DFT results

We ran optB86b-vdW on r2SCAN geometries on Cd diffusing by the vacancy mechanism in OsAl (Pm-3m) (Al-site substitutional–vacancy pair, vacancy also on the Al site) (remark: the same calculation in r2SCAN missed its lab check; an upper bound) and found that its activation energy of diffusion at a fixed vacancy concentration is 3.12 eV.
We ran PBE0-D3(BJ)/SMD//B3LYP-D4 on the aqueous oxidation of the Si-Si bond of SiH(SiH3)2-SiH3 (a cluster model of silicon) by H2O2 (4 further explicit waters, etchant at 1 mol/L, multistep oxidation) (remark: this method missed its lab check; the change with temperature is unreliable) and found that its log10 of the Eyring rate per bond in s⁻¹ (80 °C, 1 mol/L of etchant) is -6.5.
We ran r2SCAN on a lattice S atom given an initial recoil energy in tungsten(IV) sulfide (2H polytype, 3-fold W-coordinated, 150-atom supercell at 0 K, r2SCAN+rVV10 lattice constants, recoil along [-0.18 -0.82 1 0.12], 50° from the nearest bond direction, impact parameter 0.8 Å to the W atom 3.9 Å ahead, single trajectory at a 11.9 eV recoil) (remark: not checked against measurements) and found that its energy stored in the relaxed damage is 6.18 eV.
When the Si-B pair (Si_i–B_Si) in elemental silicon-I (spin magnetic moments of 1 and 0 μB in charge states 0 and -1, respectively) is calculated with HSE06 + one-dimensional multiphonon theory (remark: one charge is never the lowest (negative U); from an extrapolated curve; other routes probably dominate; such values missed their lab check badly, and real capture can be far faster), the direct multiphonon capture cross-section at 300 K (hole capture at charge -1) is 6.4e-19 cm², the direct multiphonon capture cross-section at 150 K (hole capture at charge -1) is 1.1e-20 cm², the direct multiphonon capture cross-section at 450 K (hole capture at charge -1) is 7.2e-18 cm², the direct multiphonon capture coefficient at 300 K (hole capture at charge -1) is 1e-11 cm³/s and the activation energy of the capture cross-section near 300 K (hole capture at charge -1) is 0.16 eV.
We ran DD-r2SCAN on a Ni-on-Sn substitution in tetragonal rutile tin(IV) oxide (ground-state configuration in each charge state) (remark: the spin is unsure; not checked against measurements) and found that its relaxation volume (charge -1, Fermi level at the valence band top) is -4.4 Å³ and its relaxation volume (charge -1, Fermi level at the conduction band bottom) is -13.0 Å³.
When C_2O≡Si• near the interface of SiO2 on 3C-SiC(001) (0.8 Å into the 3C-SiC from interface 1) is calculated with HSE06 (remark: one site in one model; this method failed its lab check), the vertical level above valence band of 3C-SiC (charge +1 to 0) is 2.51 eV, the relaxation energy after the vertical transition (charge +1 to 0) is 0.77 eV, the vertical level above valence band of 3C-SiC (charge 0 to +1) is 0.79 eV, the relaxation energy after the vertical transition (charge 0 to +1) is 0.95 eV and the mass-weighted displacement ΔQ between the charge states (+1/0) is 3.0 amu^½ Å.
We ran HSE06 on r2SCAN+rVV10 geometries on a B1-SrO/B1-BaO (111) superlattice (repeating sequence of 2 then 2 cation planes, unstressed cell) (remark: not checked against measurements) and found that its energy relative to 0.5 rock-salt SrO + 0.5 rock-salt BaO is 46.2 meV per formula unit.
We ran PBEsol ΔSCF on r2SCAN+rVV10 geometries on a C atom (bonded to 3 H and N; one of 8 alike) of intact adsorbed Sn(NMe2)4 on hydroxylated m-HfO2(-111) slab with 2.3 singly coordinated and 2.3 bridge-bonded OH groups per nm² of surface (adsorbed at an areal density of 0.76/nm²) (remark: its lab check passed, but had no case like this; at best metastable, as a reacted form is lower) and found that its core-level C 1s binding energy (from the vacuum level of the adsorbate-free surface, calibrated to one measured line) is 290.38 eV.
When substoichiometric polar Pca2_1 Hf0.5Zr0.5O2 with uncompensated oxygen vacancies occupying 1.56% of the O sublattice ((001) film, 0% biaxial strain, Hf16Zr16O63 SQS cell, homogeneous polarization switching via Pbcm with O crossing the cation planes) is calculated with r2SCAN+rVV10, the volume per cation site (at the transition state) is 32.43 Å³ and the computed band gap (at the transition state) is 2.15 eV.
We ran ωB97M-V/SMD//B3LYP-D4 with no outer waters on the aqueous equilibrium [Ce(H2O)8]³⁺ + C6H4NO2⁻ ⇌ [Ce(C6H4NO2)(H2O)7]²⁺ + H2O (ligand, in any protonation state: picolinate) (remark: this method missed its lab check; the method's mean absolute error on like measurements is 9.3 log units) and found that its log10 of the binding constant at 25 °C is 8.4 and its standard Gibbs energy of reaction at 25 °C is -48.2 kJ/mol.
When the elementary step Hf(NH2)I4* → Hf(NH2)I3* + I* at the Hf/N-terminated (100) surface of HfN is calculated with r2SCAN+rVV10//rev-vdW-DF2 (remark: the same calculation in rev-vdW-DF2 missed its lab check), the activation barrier from the adsorbed reactant is 0.25 eV.
When an O atom (neighbours Zn at 1.94 Å (which has 4 O), Zn at 2.03 Å (3 O), In at 2.11 Å (5 O), Zn at 2.22 Å (5 O); 3.25 Å from the defect) at an O vacancy (charge 0; the missing O was bonded to 3 In and 2 Zn; nearest metals Zn at 1.6 Å, In at 1.9 Å, In at 2.4 Å, Zn at 2.4 Å and In at 2.7 Å) in amorphous ternary oxide containing indium and zinc in a mole ratio of 1 to 2 (spectrum broadened by 1 eV, photon energies calibrated using the experimental ZnO peak) is calculated with r2SCAN with a full core hole (remark: such values missed their lab check; a learned potential made the glass; includes a lasting rearrangement of the glass), the onset of the O K-edge absorption (where the cross-section reaches 0.25 Mb) is 531.32 eV, the centroid of the O K-edge absorption (over 528 to 548 eV) is 538.55 eV, the peak energy of the O K-edge absorption (1st of 2 peaks) is 534.6 eV and the peak energy of the O K-edge absorption (2nd of 2 peaks) is 538.9 eV.